1. ZnTi₂Zr₃ (space group P4/mmm, no. 123), (110) face, 4.3 Å thin film: r2SCAN mean NN distance 2.779 angstrom, film thickness (nucleus to nucleus) 2.168 angstrom, smallest interatomic separation 2.752 angstrom
2. TiWB2 (space group Amm2), (110) surface, 4.4 Å film: PBEsol mean NN distance 2.014 angstrom, film thickness (nucleus to nucleus) 3.177 angstrom, smallest interatomic separation 1.767 angstrom
3. PdLa₂Ge₂ (space group C2/m, no. 12), (010) face, 8.8 Å thin film: r2SCAN mean NN distance 2.710 angstrom, film thickness (nucleus to nucleus) 6.888 angstrom, smallest interatomic separation 2.472 angstrom
4. Sn₂Ni₃Au₂ (space group R3̄m, no. 166), (101̄1) face, 11.0 Å thin film: r2SCAN mean NN distance 2.545 angstrom, film thickness (nucleus to nucleus) 10.36 angstrom, smallest interatomic separation 2.408 angstrom